Computed values

Crystal & Symmetry & System & Theory & Hole mass (harmonic mean over directions) [m_e] \\
\hline
tetragonal RbBe4As3 & P4/mmm & constrained to the CsBe4As3 lattice & r²SCAN & 0.287 \\